Calculated properties

3C-SiC(111) C face with a mixed CN/P (2:1) termination at a strain of −3% by VASP (PBE) (remark: counted from the hydrogen-terminated face) => surface stress change Δτ -5.38 N/m
PbSnF8 (Cmmm) by HISS => calculated E_g (HISS) 5.29 eV, calculated HISS minimum direct gap minus fundamental gap 0.13 eV
Rh2KGe2 (I4/mmm), (001) surface by DFT (r2SCAN) => E_surf 0.40 J/m2
H|Ge2|CH3 at +2.2% strain with 7.5×10¹² electrons per cm² by Quantum ESPRESSO (PBE, charged gate) => electric-field-induced band gap shift -29 meV, gate voltage V_g 1.12 V, capacitance-equivalent oxide thickness 2.19 nm
SnLa3S (Pm-3m), (210) surface by r²SCAN+rVV10 (remark: perhaps lowered by a distortion) => E_surf 0.67 J/m2
Ag2BaS2 (P-3m1) by r²SCAN+rVV10 => formation energy per atom -1.05 eV/atom
ThEuF6 (P-6m2) by DFT (r2SCAN) (remark: the magnetic order is undecided) => maximum on-site magnetic moment 6.66 Bohr magnetons, magnetic polarization J 0.72 T, absolute spin polarisation at the Fermi level 100 %, energy advantage of parallel spin alignment over the best alternative arrangement 3 meV per magnetic atom
SiBO3Cl (Cc), orbitals: B Cl O Si by r²SCAN+rVV10 => O p-projected share of the highest occupied states of the isolated monolayer 38 %, Si s contribution to the monolayer valence band maximum 0.0 %, Si p-projected share of the highest occupied states of the isolated monolayer 0.0 %, B s-orbital character of the CBM in the freestanding monolayer 17 %, B p-orbital character of the CBM in the freestanding monolayer 0.0 %, Cl s-orbital character of the CBM in the freestanding monolayer 1 %
PdCs2F4 (I4/mmm) by r²SCAN+rVV10 => net magnetic moment μ 0.00 μ_B/atom
FeMnSr2O6 (P4/mmm) by DFT (r2SCAN) => maximum on-site magnetic moment 3.12 Bohr magnetons, magnetic polarization J 0.00 T, absolute spin polarisation at the Fermi level 0.0 %, energy advantage of parallel spin alignment over the best alternative arrangement -5 meV per magnetic atom
PbI2 (Fm-3m) by hybrid DFT (HSE06) => calculated band-gap energy 2.37 eV; vs lab value: PbI2 (P-3m1): band gap 2.3 eV
hexagonal 4H-SiC with Al at a doping level of 10^17.55 cm⁻³ (growth conditions: 1500 °C, anion share 0.8) by our DFT code (r²SCAN) (remark: in holes, at the solubility limit) => log₁₀ of the upper limit on doping in cm⁻³ 19.23
rhombohedral perovskite AlBiO3 by r²SCAN+D4 => V/N 11.0 A^3/atom
VTiN2 (P63/mmc), (10-10) surface by DFT (r2SCAN) => work function 3.21 eV
GaAcBaO4 (I4mm) by DFT (r2SCAN) => density 8.02 g/cm^3, E_compound − E_competing phases 30 meV atom⁻¹, cohesive energy 5.74 eV/atom
InLiO2 (R-3m) by DFT (r2SCAN) => V/N 10.9 A^3/atom
Pd2Ca3 (R-3) by DFT (r2SCAN) => formation energy per atom -0.62 eV/atom
AlIn3Sb4 strained by +1% by VASP (HSE06, coarse mesh) => log10(direct Auger coefficient C_p) -29.31 cm⁶/s, min(E_X, E_L) − E_Γ 0.404 eV
Ir2YB2C (I4/mmm) by DFT (r2SCAN) => formation energy per atom -0.64 eV/atom
IrRhCu2O4 (R-3m) by DFT (r2SCAN) => density 8.42 g/cm^3, E_compound − E_competing phases 94 meV atom⁻¹, cohesive energy 4.64 eV/atom
Ca4BaSb3 (P-31m) by DFT (PBE) => V/N 36.1 A^3/atom
alpha-B by DFT (r2SCAN) => formation energy per atom 0.00 eV/atom; vs lab value: B (amorphous): formation enthalpy 3.8 kJ/mol (298.15 K, relative to crystalline boron)
RaIr2 (Fd-3m) by DFT (PBE) => density 15.68 g/cm^3, cohesive energy 5.16 eV/atom, total DOS at the Fermi energy 1.47 per eV per atom
CsCl-type OsZr, (110) surface by DFT (PBE) => E_surf 2.31 J/m2